According to PET-MAD, anharmonic (SCPH), on a structure that the potential relaxed and DFT didn't, F8 Sc2 Sr1 (I-42m, no. 121) (temperature: 300) has a minimum static SCPH frequency in the supercell at 300 K with a machine-learning interatomic potential of 25 1/cm, a static frequency of the softest cell-doubling mode at 300 K (SCPH, machine-learned potential) of 25 1/cm, an anharmonicity score σ^A with quantum zero-point fluctuations at 300 K from SCPH using an MLIP of 0.28, a vibrational contribution to the free energy at 300 K by SCPH with a machine-learned force field (MLFF) of 10.3 meV/atom, an onset temperature of phonon stability (SCPH, ML potential) of 0.0 K and an anharmonicity score at 300 K for classical nuclei from SCPH with an ML potential of 0.27.